{"formula": "C7H5P", "sg": "Pc, no. 7", "xc": "HSE06+D3", "me* [m₀]": 2.18}
{"formula": "SnGe3O8", "sg": "C2/m, no. 12", "case": "+1% uniaxial strain parallel to [100]", "xc": "r2SCAN", "me* [m₀]": 0.24}
{"formula": "Cs3Cu2I", "sg": "P4/mmm, no. 123", "case": "in the unit cell of Cs3Au2I", "xc": "PBEsol", "me* [m₀]": 0.32}
{"formula": "YOI (yttrium oxide iodide)", "sg": "R-3m, no. 166", "case": "biaxially strained by +2.4% in the (0001) plane", "xc": "r²SCAN+D3(BJ)", "me* [m₀]": 1.27}
{"formula": "C4H16B5NO11", "sg": "P1", "xc": "HSE12", "me* [m₀]": 0.72}
{"formula": "Ga2TeS", "sg": "R3m, no. 160", "case": "-3% uniaxial strain parallel to [1-100]", "xc": "HSE06+D3", "me* [m₀]": 0.20}
{"formula": "C22H18O2", "sg": "P-1, no. 2", "case": "P = 2 GPa", "xc": "SG4", "remark": "doubtful", "me* [m₀]": 4.83}
{"formula": "B2PAs", "sg": "R3m, no. 160", "xc": "WC", "me* [m₀]": 0.30}
{"formula": "CaGa2SSe3", "sg": "P1, no. 1", "xc": "TASK", "me* [m₀]": 0.69}
{"formula": "NaLiV2Se3S", "sg": "C2/m, no. 12", "case": "biaxially strained by +1.5% in the (001) plane", "xc": "r²SCAN+D3(BJ)", "me* [m₀]": 0.89}
{"formula": "MgZn3SeTe3", "sg": "P3m1, no. 156", "xc": "PBEsol+D3(BJ)", "me* [m₀]": 0.11}
{"formula": "Cs8SeSTe2", "sg": "P2/m", "xc": "r2SCAN", "me* [m₀]": 0.34}
{"formula": "C26H16Te2", "sg": "P2/c, no. 13", "xc": "HLE16", "me* [m₀]": 5.95}
{"formula": "YAl3B4O12", "sg": "R32, no. 155", "case": "P = 16 GPa", "xc": "PBEsol", "me* [m₀]": 1.66}
{"formula": "CAsF5N2OSe2", "sg": "P2_1/c, no. 14", "xc": "vdW-DF", "remark": "doubtful", "me* [m₀]": 5.16}
{"formula": "ZrGeO4 (zirconium orthogermanate)", "sg": "P4/nbm, no. 125", "case": "biaxially strained by -1% in the (001) plane", "xc": "r²SCAN+D3(BJ)", "me* [m₀]": 1.11}